Calculated properties

aluminum [Fm-3m], O adatom on the (111) surface, unreconstructed vicinal (332), close-packed B-type steps (triangular microfacet), terrace width 13.1 Å, one O per 8.5 Å of step length, O in an fcc site at the step, bound to 2 terrace and 1 step-foot Al
functional: DFT-PBEsol
Δz above the unrelaxed step-edge atoms: -1.51 Å
lateral offset from the unrelaxed step edge toward the lower terrace: 2.61 Å
closest O-Al contact: 1.83 Å

TiN [Fm-3m], adsorbed atomic N on the (100) surface, unreconstructed, with the step along [010], on the vicinal (501) surface with terraces 10.5 Å wide, one N per 8.4 Å of step, with N at the step, bonded to 1 N of the step's edge, 1 Ti of the step's edge and 1 Ti of the terrace
functional: DFT-PBEsol
Δz above the unrelaxed step-edge atoms: 1.18 Å
lateral offset from the unrelaxed step edge toward the lower terrace: -0.54 Å
nearest-neighbor N-N distance: 1.36 Å

iridium [Fm-3m], copper impurity atom on the (111) facet, surface: vicinal (332) (unreconstructed), step: B (close-packed, triangular microfacet), terrace width: 12.5 Å, coverage: 1 Cu/8.1 Å of step, configuration: step-attached adatom
functional: DFT-PBEsol
Δz above the unrelaxed step-edge atoms: -0.21 Å
lateral offset from the unrelaxed step edge toward the lower terrace: 2.15 Å
closest Cu-Ir contact: 2.46 Å